orthorhombic MnAl6; r2SCAN meta-GGA; bulk modulus 91 GPa